{"formula": "Pb₃HfZr₂O₉", "sg": "Cmmm, No. 65", "xc": "SevenNet-l3i5 (machine-learned potential)", "min. optical phonon freq. at Γ (imag. as negative) [cm^-1]": -124.1}
{"formula": "HfWO₅", "sg": "Pm, No. 6", "xc": "CHGNet 0.3.0 (machine-learned potential)", "min. optical phonon freq. at Γ (imag. as negative) [cm^-1]": -62.42}
{"formula": "delafossite LuAgO₂", "case": "+1.5% strain applied along the [112̄0] axis", "xc": "PET-OMat-S (machine-learned potential)", "min. optical phonon freq. at Γ (imag. as negative) [cm^-1]": 73.98}
{"formula": "BaPd2Bi2", "sg": "P4/mmm", "xc": "PET-OMat-S (machine-learned potential)", "min. optical phonon freq. at Γ (imag. as negative) [cm^-1]": 11.76}